a-In–Ga–Zn–O with cation ratio In:Ga:Zn = 2:1:3, Zn atom (bonded to 5 O; 3.73 Å from the defect) at an O vacancy with one H 3.6 Å away (charge -1; as H on metal; the missing O was bonded to 1 In, 2 Ga and 1 Zn; the metals nearest to the vacant site are Ga at 1.3 Å, In at 1.7 Å, Zn at 2.7 Å, Ga at 3.1 Å and Zn at 3.3 Å)
functional: r2SCAN
remark: such values missed their lab check; a learned potential made the glass; metals trap two of the electrons, and in HSE06 such forms are almost never as stable as charge +1
nuclear quadrupole coupling constant C_Q of ⁶⁷Zn: 14.9 MHz
electric field gradient asymmetry parameter: 0.59

amorphous InGaZnO4 (a-InGaZnO4), Zn atom (bonded to 4 O; 3.48 Å from the defect) at interstitial H (charge +1; as a hydroxyl; nearest metals Ga at 2.5 Å, Ga at 2.5 Å, In at 2.8 Å, In at 2.8 Å and Ga at 3.2 Å)
functional: LAK on r²SCAN geometries
remark: such values missed their lab check; a learned potential made the glass; includes a lasting rearrangement of the glass
nuclear quadrupole coupling constant C_Q of ⁶⁷Zn: 16.6 MHz

a-In–Ga–Zn–O with cation ratio In:Ga:Zn = 1:3:6, Zn atom (bonded to 4 O at 1.94 to 2.08 Å), melt-quench model no. 7, without defects
functional: r²SCAN with semicore states
remark: such values missed their lab check; a learned potential made the glass
nuclear quadrupole coupling constant C_Q of ⁶⁷Zn: 19.7 MHz

amorphous Ga-Zn oxide (Ga:Zn = 1:2), Zn atom (bonded to 4 O and 1 H; to 4 O without the defect; 1.90 Å from the defect) at interstitial H (charge -1; as H on metal; nearest metals Zn at 1.7 Å, Zn at 1.8 Å, Zn at 1.9 Å, Zn at 2.6 Å and Zn at 3.3 Å)
functional: r2SCAN
remark: such values missed their lab check; a learned potential made the glass; usually not the lowest form at this charge
nuclear quadrupole coupling constant C_Q of ⁶⁷Zn: 14.3 MHz
electric field gradient asymmetry parameter: 0.37

non-crystalline In-Zn oxide of metal composition In:Zn = 1:5, Zn atom (bonded to 4 O; 3.66 Å from the defect) (the higher in coupling of 2 such) at an O vacancy holding one H (charge -1; as H on metal; the missing O was bonded to 1 In and 3 Zn; nearest metals Zn at 1.9 Å, Zn at 2.0 Å, Zn at 2.1 Å, In at 2.6 Å and Zn at 3.1 Å)
functional: HSE06 on r²SCAN geometries
remark: such values missed their lab check; a learned potential made the glass; metals trap two of the electrons, and in HSE06 such forms are almost never as stable as charge +1; the sign means little, as η is near 1
nuclear quadrupole coupling constant C_Q of ⁶⁷Zn: -12.2 MHz

non-crystalline Ga-Zn oxide of metal composition Ga:Zn = 1:5, Zn atom (bonded to 4 O; 2.45 Å from the defect) at interstitial H (charge -1; as H on metal; nearest metals Zn at 1.6 Å, Zn at 1.7 Å, Zn at 2.4 Å, Zn at 2.4 Å and Zn at 3.0 Å)
functional: LAK on r²SCAN geometries
remark: such values missed their lab check; a learned potential made the glass; usually not the lowest form at this charge
nuclear quadrupole coupling constant C_Q of ⁶⁷Zn: 37.0 MHz

non-crystalline Ga-Zn oxide of metal composition Ga:Zn = 2:1, Zn atom (neighbours O at 1.87, 1.94 and 2.01 Å; H at 1.63 Å; nearest metal Ga at 3.00 Å; 1.63 Å from the defect) at interstitial H (charge -1; as H on metal; nearest metals Zn at 1.6 Å, Zn at 1.7 Å, Zn at 2.8 Å, Ga at 3.0 Å and Zn at 3.1 Å)
functional: HSE06 on r²SCAN geometries
remark: such values missed their lab check; a learned potential made the glass; usually not the lowest form at this charge
nuclear quadrupole coupling constant C_Q of ⁶⁷Zn: -14.5 MHz
electric field gradient asymmetry parameter: 0.80

non-crystalline In-Zn oxide of metal composition In:Zn = 1:2, Zn atom (bonded to 4 O; 2.51 Å from the defect) at interstitial H (charge +1; as a hydroxyl; nearest metals Zn at 2.4 Å, Zn at 2.5 Å, Zn at 2.5 Å, In at 2.6 Å and Zn at 2.6 Å)
functional: HSE06 on r²SCAN geometries
remark: such values missed their lab check; a learned potential made the glass
nuclear quadrupole coupling constant C_Q of ⁶⁷Zn: -21.3 MHz

non-crystalline Ga-Zn oxide of metal composition Ga:Zn = 1:1, Zn atom (bonded to 4 O; 3.89 Å from the defect) at an O vacancy holding one H (charge +1; as H on metal; the missing O was bonded to 1 Ga and 3 Zn; nearest metals Zn at 1.7 Å, Zn at 2.0 Å, Ga at 2.1 Å, Zn at 2.9 Å and Ga at 3.4 Å)
functional: r2SCAN
remark: such values missed their lab check; a learned potential made the glass
nuclear quadrupole coupling constant C_Q of ⁶⁷Zn: 23.9 MHz
electric field gradient asymmetry parameter: 0.45

a-In–Ga–Zn–O with cation ratio In:Ga:Zn = 5:1:6, Zn atom (bonded to 5 O; 3.65 Å from the defect) at an O vacancy with one H 2.0 Å away (charge -1; as H on metal; the missing O was bonded to 1 In, 1 Ga and 1 Zn; the metals nearest to the vacant site are Zn at 1.6 Å, Ga at 1.7 Å, In at 2.3 Å, Zn at 3.4 Å and In at 3.4 Å)
functional: LAK on r²SCAN geometries
remark: such values missed their lab check; a learned potential made the glass; it may ionize in a larger cell; metals trap two of the electrons, and in HSE06 such forms are almost never as stable as charge +1
nuclear quadrupole coupling constant C_Q of ⁶⁷Zn: -14.9 MHz

non-crystalline In-Zn oxide of metal composition In:Zn = 2:1, Zn atom (bonded to 5 O at 1.96 to 2.19 Å), melt-quench model no. 4, without defects
functional: LAK on r²SCAN geometries
remark: such values missed their lab check; a learned potential made the glass
nuclear quadrupole coupling constant C_Q of ⁶⁷Zn: -18.6 MHz

non-crystalline In-Zn oxide of metal composition In:Zn = 1:1, Zn atom (bonded to 5 O at 1.99 to 2.36 Å), melt-quench model no. 5, without defects
functional: r²SCAN with semicore states
remark: such values missed their lab check; a learned potential made the glass
nuclear quadrupole coupling constant C_Q of ⁶⁷Zn: 21.2 MHz